Crystal	Symmetry	Case	Theory	Remark	Result	observed
β-Ta$_{2}$N	-	-	LDA	-	volume 12.8 Å³ per atom	-
AgNi$_{2}$Mo	#123	-	WC	-	density of states within about 0.2 eV of the Fermi level 0.706 states/eV per atom; mean Fermi velocity 4.255 10⁵ m/s	-
TiSe$_{2}$	#186	(0001) in-plane biaxial strain of -3%, no out-of-plane cell relaxation	rev-vdW-DF2	-	density of states within about 0.2 eV of the Fermi level 0.359 states/eV per atom; energy relative to the unstrained cell 17.32 meV/atom; mean in-plane stress, positive in tension -4.437 GPa	-
stannite Cu2CdSnS4	I-42m	-	HSE06	-	theoretical smallest direct gap 1.055 eV	band gap 1.39 eV (tetragonal)
C$_{20}$H$_{8}$N$_{2}$S$_{4}$	#4	at p = 1.5 GPa	rev-vdW-DF2	-	theoretical band gap 1.64 eV	-
Y5Se7	C2/m	-	r²SCAN	-	density of states within about 0.4 eV of the Fermi level 0.200 states/eV per atom	-
MnCs$_{2}$Br$_{4}$	#139	-	r²SCAN	not the ground state	hole mass (harmonic mean over directions) 0.553 m_e; shear modulus (Hill average) 7.09 GPa; Young's modulus (Hill average) 18.73 GPa; elastic constant C11 32.36 GPa; elastic constant C12 9.36 GPa; elastic constant C13 10.37 GPa	-
HfAu4Zn	C2/m	-	HISS	-	theoretical band gap 0.00 eV	-
ordered Mg$_{0.5}$Cd$_{0.5}$S$_{0.75}$Se$_{0.25}$	#5	-	PET-OMat-S (machine-learned potential)	-	formation energy -1.00 eV per atom	-
TiP	#109	-	WC	-	density of states within about 0.2 eV of the Fermi level 0.896 states/eV per atom; mean Fermi velocity 1.907 10⁵ m/s; spin polarisation near the Fermi level -4.64 %; largest spin moment on one atom 0.239 μB	-
SrAg3Al2	P6/mmm	+3% uniaxial strain along [0001], other dimensions held	HSE06	-	theoretical band gap 0.00 eV	-
CrB-type NbB	Cmcm	+2.25% biaxial strain in the (001) plane	OFR2	-	theoretical band gap 0.00 eV	unstrained NbB (B_f, Cmcm): band gap 0 eV (a metal, no gap)
ordered CuSn$_{0.5}$Si$_{0.5}$Br$_{6}$	#2	-	PBEsol+DMFT	-	largest lasting moment of a d shell in the paramagnet 0.046 μB; largest instantaneous moment of a d shell 0.301 μB; mass enhancement of the quasiparticles 1.004	-
MnFe2Pt2Ni5	P4mm	-	r2SCAN+rVV10	doubtful: it includes the strain energy of another functional's geometry	formation energy -0.10 eV per atom	-
PbHg$_{3}$Te$_{4}$	#215	-	r²SCAN	doubtful: the gap is so narrow that the bands may be crossed or inverted	theoretical band gap 0.14 eV	-
PBr$_{5}$	#129	-	LDA	doubtful: it includes the strain energy of another functional's geometry	formation energy -0.49 eV per atom	PBr5 (Pbcm): formation enthalpy -269.9 kJ/mol (298.15 K)
Rh2Pt4In7Sn	Pm	-	r²SCAN	-	lattice constant a 7.211 Å; lattice constant b 4.185 Å; lattice constant c 9.957 Å; density 10.87 g/cm³; mean distance to the nearest neighbour 2.696 Å; β of the conventional cell 104.0 °	-
AlPd$_{6}$Co	#123	-	PET-OMat-S (machine-learned potential)	not the ground state	bulk modulus 159 GPa	-
SnAlTa$_{4}$	#97	-	r²SCAN	-	density of states within about 0.2 eV of the Fermi level 0.649 states/eV per atom	-
RbIBr$_{6}$	#166	-	LDA	doubtful: it includes the strain energy of another functional's geometry	formation energy -0.82 eV per atom	-
MnCs$_{2}$F$_{6}$	#164	(0001)-plane biaxial strain: +1%	LDA	doubtful	hole mass (harmonic mean over directions) 8.321 m_e	-
NaIF$_{6}$	#166	-	HSE06	doubtful	mean electron effective mass 2.59 electron masses	-
PtCo$_{2}$W	#139	at p = 5 GPa	r²SCAN	doubtful	density of states within about 0.4 eV of the Fermi level 0.501 states/eV per atom; largest spin moment on one atom 1.814 μB	-
Ba$_{3}$Ge$_{4}$	#71	at p = 6 GPa	r²SCAN	-	density of states within about 0.2 eV of the Fermi level 0.413 states/eV per atom	-
NpB2C	R-3m	-	GGA-PBEsol	-	formation energy -0.22 eV per atom	-
Sn$_{3}$Se$_{4}$	#12	(001)-plane biaxial strain: -1%	MACE-MPA-0 (machine-learned potential)	-	energy relative to the unstrained cell 0.921 meV/atom; mean in-plane stress, positive in tension -0.502 GPa	-
ThCr2Si2-type Co$_{2}$NpSi$_{2}$	-	-	GGA-PBEsol	not the ground state	formation energy -0.50 eV per atom	-
Al$_{4}$IrCeSi$_{2}$	#123	-	r²SCAN	doubtful	volume 17.9 Å³ per atom	-
Al$_{2}$RhNiIr$_{2}$	#99	at p = 5 GPa	GGA-PBEsol	-	theoretical band gap 0.00 eV	-
In2AlGaS4	P1	-	r²SCAN	-	theoretical band gap 0.86 eV	-
Hf2CrMoN2	Amm2	-	r²SCAN	doubtful: the run may have ended in a false, metastable or unconverged electronic or spin state	spin polarisation near the Fermi level 21.53 %	-
CdGe2O5	P-1	-	AK13	doubtful	hole mass (harmonic mean over directions) 5.442 m_e	-